Crystal; Symmetry; Method; Result
LaNi₂Bi₂; P4/nmm; DFT (r2SCAN); "orbital-resolved DOS at E_F for La 5d (eV⁻¹ per La atom) 0.44; orbital-resolved DOS at E_F for La 4f (eV⁻¹ per La atom) 0.095; orbital-resolved DOS at E_F for Ni 3d (eV⁻¹ per Ni atom) 0.51; orbital-resolved DOS at E_F for Bi 6s (eV⁻¹ per Bi atom) 0.026; orbital-resolved DOS at E_F for Bi 6p (eV⁻¹ per Bi atom) 0.28"
Eu₃Au₂; R3̄; DFT (r2SCAN); "orbital-resolved DOS at E_F for Eu 5d (eV⁻¹ per Eu atom) 0.68; orbital-resolved DOS at E_F for Eu 4f (eV⁻¹ per Eu atom) 0.28; orbital-resolved DOS at E_F for Au 5d (eV⁻¹ per Au atom) 0.041"
quadruple perovskite TbCu₃Fe₄O₁₂; -; r2SCAN+U; "G 103 GPa; Young's modulus 266 GPa; Poisson's ratio 0.29; theoretical density 6.35 g/cc; bulk modulus under hydrostatic loading 212 GPa; universal anisotropy index A^U 0.00"
ThAu2Si2; I4/mmm; DFT (r2SCAN); D(E_F) with spin-orbit interaction 0.29 per eV per atom
diaspore-type scandium oxyhydroxide; -; DFT (r2SCAN); "electron effective mass along the b axis 1.8 m0; effective mass of electrons along the crystallographic a axis 2.9 m0; conduction-band effective mass along c 3.5 m0"
KVHBP2O9; P-1; r2SCAN+U shifted to the HSE06 gap; "threshold energy for direct absorption of 1 per micrometer 3.27 eV; calculated absorption onset energy minus bandgap 0.04 eV; threshold energy for direct absorption of 10 per micrometer 5.42 eV; α_dir(589 nm) 0.00 per μm; photovoltaic efficiency limit of a 0.5 μm film from direct optical transitions 1.7 %"
ScIrGa5; P4/mmm; DFT (r2SCAN); "n(Ga 4p) per atom summed over filled states 2.1; occupied Ga 4p band center relative to the Fermi level -4.09 eV"
RbPrSe4; P4/nbm; r2SCAN+rVV10 shifted to the HSE06 gap; "n(0) 2.54; high-frequency relative permittivity 6.47; real refractive index (589 nm) 2.83; long-wavelength Δn 0.469; double refraction for 589 nm light 0.658; threshold energy for direct absorption of 1 per micrometer 2.28 eV"
La2NiRh4Ge3; P-4m2; DFT (r2SCAN); "unscreened plasma frequency 2.61 eV; rms band velocity at the Fermi level 2.89 ×10⁵ m/s; ρ_0λ product 22.3 ×10⁻¹⁶ Ω m²; smallest intraband plasma frequency 1.11 eV; maximum plasma frequency 3.10 eV; ρ × λ (best axis) 16.0 ×10⁻¹⁶ Ω m²"
Cs₂NiPuO₆; P3̄m1; r2SCAN+U; "calculated lowest direct bandgap 0.29 eV; calculated band gap with SOC 0.26 eV"
Bi₂GeS₄; Pnma; r2SCAN+rVV10; "electron effective mass along the b axis 0.28 m0; conduction-band effective mass along c 0.30 m0; effective mass of electrons along the crystallographic a axis 0.59 m0"
Ti₃SbN; C2/m; DFT (r2SCAN); "imaginary part of the interband dielectric function at 0.5 eV 57; imaginary part of the interband dielectric function at 0.75 eV 40; imaginary part of the interband dielectric function at 1 eV 34; imaginary part of the interband dielectric function at 1.25 eV 32; imaginary part of the interband dielectric function at 1.5 eV 30; imaginary part of the interband dielectric function at 2 eV 23"